DFT results

When Ca1 Co1 O6 Te1 [C2, no. 5] is calculated with r2SCAN+U, the Curie Weiss temperature is 5.9 K.